Q: What does DFT (r2SCAN) give for AgCd₂IO₆ (R3, #146)?
A: The net magnetic moment μ is 0.00 μB/atom.

Q: What does DFT (PBEsol) give for Ca₂PdSiC₆ (P6̄m2, #187) (wavelength: 633, thickness: 10)?
A: The CIELAB yellow-blue coordinate b* is 27, the metric chroma (C*) is 27, the fraction of incident solar radiation absorbed by a flat surface is 44 %, the visible light transmittance of a film 10 nm thick is 61 %, the width of the energy window where the principal components of Re ε differ in sign is 0.80 eV and the 633 nm reflectivity contrast between light polarizations is 41 points.